pre-reactive complex for gas-phase ligand exchange between RuF5 and SiH(CH3)3 to form RuHF4 and SiF(CH3)3, total spin 3/2 | ωB97X-D3(BJ) | ruthenium–fluorine distance for the bond that the reaction cleaves 1.85 Å | Mayer bond order of the Ru–F bond broken in the reaction 0.80 | silicon–hydrogen distance for the bond that the reaction cleaves 1.58 Å | Mayer bond order of the Si–H bond broken in the reaction 0.48 | d(Ru–H) for the bond formed by the reaction 1.76 Å | Mayer bond order of the Ru–H bond formed in the reaction 0.41